How well do first-principles methods describe olivine Fe2GeS4?

Band gap: calculated: r²SCAN 0.33 eV; HSE 2.09 eV | measured: 1.36 eV (direct)